Calculated properties

formula	case	functional	remark	surface preparation energy (distortion to the adsorption geometry) [eV]	deformation energy of the adsorbate [eV]	interaction energy of adsorbate and substrate frozen in their adsorbed geometries [eV]	adsorption energy contribution from nonlocal vdW correlation [eV]	adsorption ΔZPE [eV]	highest harmonic vibrational frequency of the adsorbate [cm-1]
ZrCl4 adsorbed on dried amorphous SiO2, with strained, exposed Si and 1.4 free OH per nm²	coverage 0.69 per nm², intact	r2SCAN+rVV10	one small patch, and a learned potential made the glass; the surface is metastable, as it has a lower form; at best metastable, as a reacted form is lower in r2SCAN+rVV10	0.10	0.32	-1.50	-0.43	0.02	407